Calculated properties

Compound	Symmetry	Case	Method	Remark	Result
indium sesquioxide	#206	bixbyite-type, [110] tensile loading, all other stress components relaxed	RPBE	-	true stress σ at a tensile strain of 13.8% 11.7 GPa; true stress σ at a tensile strain of 14.4% 11.6 GPa; true stress σ at a tensile strain of 15% 11.1 GPa
VN	Fm-3m	in tension along [111], other stresses relaxed	RPBE	in r2SCAN the structure is unstable, or nearly so, even before it's strained	true stress σ at a tensile strain of 30% 77.6 GPa; true stress σ at a tensile strain of 32.5% 82.6 GPa; true stress σ at a tensile strain of 35% 87.3 GPa; true stress σ at a tensile strain of 37.5% 91.4 GPa; true stress σ at a tensile strain of 40% 94.9 GPa; true stress σ at a tensile strain of 42.5% 97.3 GPa
rhodium aluminide	#221	stretched along [110], otherwise unconstrained	r²SCAN	past the first instability in r2SCAN	true stress σ at a tensile strain of 10% 23.6 GPa; true stress σ at a tensile strain of 12.5% 27.3 GPa; true stress σ at a tensile strain of 15% 30.1 GPa; true stress σ at a tensile strain of 17.5% 32.0 GPa; true stress σ at a tensile strain of 20% 33.3 GPa; true stress σ at a tensile strain of 22.5% 34.0 GPa
germanium	#227	ordered Ga-for-Ge substitution (1 per 16 Ge sites), R3m Ge15Ga cell, zero net charge, [111] tensile loading, transverse and shear stresses relaxed	GGA-PBEsol	-	true stress σ at a tensile strain of 15% 13.1 GPa; true stress σ at a tensile strain of 16.2% 13.6 GPa; true stress σ at a tensile strain of 16.9% 13.9 GPa; true stress σ at a tensile strain of 17.5% 13.6 GPa; true stress σ at a tensile strain of 20% 13.5 GPa
InP	F-43m	ordered alloy with B on 1 of 8 In sites, neutral In7BP8 cell of symmetry F-43m, in tension along [111], other stresses relaxed	GGA-PBEsol	the structure may change to another form before the highest stress	true stress σ at a tensile strain of 21.9% 10.7 GPa; true stress σ at a tensile strain of 24.4% 10.4 GPa
cadmium(II) sulfide	#186	wurtzite-type, stretched along [10-10] with transverse and shear stresses relaxed to zero	GGA-PBEsol	-	true stress σ at a tensile strain of 1% 0.50 GPa; true stress σ at a tensile strain of 2.5% 1.29 GPa; true stress σ at a tensile strain of 5% 2.67 GPa; true stress σ at a tensile strain of 7.5% 4.05 GPa; true stress σ at a tensile strain of 10% 5.46 GPa; true stress σ at a tensile strain of 12.5% 6.80 GPa
IrSi	Pnma	MnP-type structure, axes b < a < c, in tension along [010], other stresses relaxed	RPBE	-	true stress σ at a tensile strain of 1% 0.57 GPa; true stress σ at a tensile strain of 2.5% 1.13 GPa; true stress σ at a tensile strain of 5% 2.11 GPa; true stress σ at a tensile strain of 7.5% 3.64 GPa; true stress σ at a tensile strain of 10% 5.65 GPa; true stress σ at a tensile strain of 12.5% 7.80 GPa
pentatitanium trisilicide	#193	Mn5Si3-type phase, stretched in the [10-10] direction under uniaxial stress conditions	r²SCAN	-	true stress σ at a tensile strain of 15% 25.9 GPa; true stress σ at a tensile strain of 17.5% 27.8 GPa